First-principles data

[DFT (PBEsol)] gold, slab model of the (111) surface, around 12 angstroms thick, outermost gold swapped out for silver: vacuum work function = 4.77 eV
[r2SCAN meta-GGA] HfSnGeSiO8 in P-1 (remark: doubtful: it includes the strain energy of another functional's geometry): ΔHf = -2.51 eV per atom
[DFT-LDA] PdAuSn6Bi2 in P2, (001) surface, 11.7 Å film (remark: doubtful): DOS within ~0.2 eV of EF = 0.490 states/eV per atom
[HSE06@PBE] rutile germanium dioxide(100) slab, 6.6 Å thick: computed bandgap = 4.03 eV [measured: bulk GeO2 (rutile, P42/mnm): band gap 4.68 eV]